Compound; System; Functional; Remark; +1/0 CTL referenced to the 4H-SiC VBM [eV]
C on Si's site near the interface of nitrided SiO2 on the polar faces of 4H-SiC; 1.1 Å into the 4H-SiC from interface 2, the C face, (000-1), of 4H-SiC against nitrided SiO2, at a site bonded to 2 C + 2 N; HISS; "one site in one model; includes a wider rearrangement of the stack; its rebonding leaves an atom further out short of a bond; the same calculation in HSE06 missed its lab check"; 1.80